First-principles data

Compound; Space group; Functional; Effective mass of electrons [m_e]
MgCdZn2Te4; R3m; r2SCAN; 0.13